First-principles data

ZnSnCl6 (space group R-3, rhombohedral) | r²SCAN | lowest optical phonon at the zone centre (negative if imaginary) 66.07 cm⁻¹ | mean electronic relative permittivity 3.957 | long-wavelength refractive index (mean over directions) 1.989
W2Nb2SSe7 (space group P3m1, trigonal) | rVV10 | formation energy -0.67 eV per atom
MnPtCoNi5 (space group P4/mmm, tetragonal) | HSE | volume 12.1 Å³ per atom
dipotassium diselenide (KSe) (space group P6_3/mmc, hexagonal) | HSE | computed smallest direct gap 1.934 eV
CaLiP (space group P63/mmc) | r²SCAN | formation energy -1.18 eV per atom
HfTaNbC3 (space group I4mm, tetragonal) | MS-PBEl | formation energy -0.72 eV per atom
TiAuIn (space group F-43m, cubic) | LDA | formation energy -0.38 eV per atom
HfZrZnN (space group C2/m) | HSE12s | density of states within about 0.4 eV of the Fermi level 0.342 states/eV per atom | energy of mixing from Hf2ZnN and Zr2ZnN in the R-3m structure -4.625 meV/atom
GeSn8C (space group R3m, rhombohedral) | r²SCAN (remark: without LO-TO splitting) | highest zone-center phonon 524 cm⁻¹
YNi2Al (space group P4/mmm, tetragonal) | GGA-PBEsol | resistivity times mean free path, ρλ (mean over directions) 9.232 10⁻¹⁶ Ω m² | resistivity times mean free path, ρλ (in the basal plane) 9.809 10⁻¹⁶ Ω m² | resistivity times mean free path, ρλ (along c) 8.260 10⁻¹⁶ Ω m² | Poisson's ratio (Hill average) 0.342 | longitudinal speed of sound in a polycrystal 5.115 km/s | transverse speed of sound in a polycrystal 2.504 km/s
Y3InCu4O8 (space group R-3m, rhombohedral) | r²SCAN | volume 15.0 Å³ per atom
AgCu5 (space group P-62m, hexagonal) | PBEsol+D3(BJ) | formation energy 0.07 eV per atom
aluminium monoxycarbide (Al2CO) (space group I-42d, tetragonal) | r2SCAN+rVV10 (remark: doubtful: it includes the strain energy of another functional's geometry) | formation energy -1.48 eV per atom
SnSi7 (space group I-42m, tetragonal), at 4 GPa | r²SCAN | lowest optical phonon at the zone centre (negative if imaginary) 110.0 cm⁻¹ | mean lattice thermal conductivity at 300 K 43.81 W/(m K) | lattice thermal conductivity across the c axis at 300 K 46.27 W/(m K) | lattice thermal conductivity along the c axis at 300 K 38.88 W/(m K) | mean lattice thermal conductivity at 300 K with a single isotope of each element 47.68 W/(m K)
RbAu3S2 (space group P-3m1) | PET-MAD-S 1.6+D3(BJ) (machine-learned potential) | volume 26.4 Å³ per atom
rubidium dibromoiodate (RbIBr2) (space group R-3m, rhombohedral), on the lattice of CsIBr2 | HSEsol | computed band gap 2.84 eV
CaIn2PbBr6 (space group R3, rhombohedral), -1.5% uniaxial strain along [0001] | GGA-PBEsol | volume 35.3 Å³ per atom
K2GeBr4 (space group C2/m, monoclinic), -1% biaxial strain in the (001) plane | GGA-PBEsol | computed band gap 2.27 eV
WTiSi (space group Pmmn, orthorhombic), on the lattice of WMoSi | GGA-PBEsol | phonon-limited resistivity at 300 K 57.5 μΩ cm
CuRh2Pt (space group I-4m2, tetragonal) | GGA-PBEsol | volume 13.4 Å³ per atom
PbMg5Se6 (space group C2/m) | r²SCAN | electron effective mass 0.41 electron masses
W2Se3Te (space group P3m1, trigonal) | optB88-vdW | lowest optical phonon at the zone centre (negative if imaginary) 22.43 cm⁻¹
Ba2Zn2SiGe (space group P-6m2, hexagonal) | LAK | density of states within about 0.2 eV of the Fermi level 0.177 states/eV per atom
manganese orthostannate (Mn2SnO4) (space group Cmmm, orthorhombic) | PBEsol+SOC | magnetic moment 0.00 μB per atom; vs lab value: Mn2SnO4 (spinel, Fd-3m): saturation moment per atom = 0.05 μB (0 K)